Simulation summary

crystal	symmetry	system	experiment	theory	remark	result
scheelite-type hafnium(IV) silicate	-	Cu_i	-	the study of a defect (r²SCAN, against HSE06's band edges)	-	energy of formation of the defect with the Fermi energy at the gap centre, in the growth limit that favours it 4.89 eV; formation energy of interstitial Cu at mid-gap, referenced to elemental Cu 4.89 eV
ScAl3N4	Pmn21	-	-	HSE06	-	calculated band-gap energy 5.06 eV
Mg5Zn4O9	Cmc21	-	-	r2SCAN	-	shear modulus of elasticity 47 GPa; elastic modulus 126 GPa
Cu2Ga	R3m, no. 160	-	-	r2SCAN	-	formation energy -0.10 eV atom⁻¹
OsSbTe	P21/c	-	-	r²SCAN+rVV10	-	cell volume per atom 22.4 Å³ per atom
NaAlSiO4	I-4, no. 82	-	-	r2SCAN	-	magnetic moment 0.00 μ_B/atom
sodium dichromate(VI)	P-3, no. 147	-	Na2Cr2O7 (P-1): density 2.52 g/cm³ (286 K), cohesive energy 4.4572 eV per atom (enthalpy of atomisation at 298.15 K)	r²SCAN+rVV10	-	theoretical density 3.28 g/cm³; energy relative to competing phases 93 meV/atom; atomisation energy per atom 4.58 eV atom⁻¹
Ba8Hf6O19	P4/nmm	-	-	r2SCAN	-	formation energy -3.48 eV atom⁻¹
NiTi6S14	R-3, no. 148	-	-	HSE06+D3	-	formation energy -1.23 eV atom⁻¹
NaAlCr4Te8	F-43m, no. 216	-	-	r2SCAN	-	bulk modulus B0 47 GPa
Hf3ZrO8	P-1, no. 2	-	-	an optimally tuned hybrid (PBE-based)	-	tuned fraction of short-range exact exchange 27.4 %; position variance ⟨r²⟩ − ⟨r⟩² of the tuning Wannier function 1.06 Å²
MoSi7Se8S7F	P1, no. 1	-	-	HSE06	-	calculated band-gap energy 2.44 eV
Sr16PdSn7O30(O2)	Pm, no. 6	-	-	r²SCANh	-	formation energy -2.51 eV atom⁻¹
ScTaW2C4	P6_3mc, no. 186	-	-	r2SCAN	-	magnetic moment 0.00 μ_B/atom
MnPd4I	I4/mmm	-	-	r2SCAN	the magnetic order is undecided	magnetic moment 0.83 μ_B/atom
NbPd	Pnma, no. 62	-	-	r2SCAN	-	formation energy -0.17 eV atom⁻¹
Mn2Fe6GeAs7	Pm, no. 6	(10-1) facet	-	RPBE	on the second side of (10−1), next to Fe	RPBE dissociative adsorption energy of H2 (adjacent fragments) -0.13 eV
Sc3HfN4	R-3m, no. 166	-	-	r2SCAN	-	shear modulus of elasticity 177 GPa; elastic modulus 422 GPa
Ca4SnGe	P21/m	-	-	r2SCAN	-	cell volume per atom 29.9 Å³ per atom
LiZrTiTaC2S2	P6_3mc, no. 186	(0001) facet	-	the study of adsorption in HSE06+D4 (starting from r²SCAN's structures)	-	HSE06+D4 adsorption energy of hydrogen 0.34 eV
Ti2CoSi2	C2/m, no. 12	-	-	r2SCAN	-	bulk modulus B0 167 GPa
GaAl2P3	Cmc2_1, no. 36	-	-	r²SCAN+rVV10	-	magnetic moment 0.00 μ_B/atom
ScHf5Pd16Si7	I4mm	(310) surface	-	r2SCAN	-	surface energy σ 1.88 J/m2
PbScIn9Hf(BO3)12	P3, no. 143	-	-	DD-r²SCANH with spin-orbit coupling	-	calculated band-gap energy 5.15 eV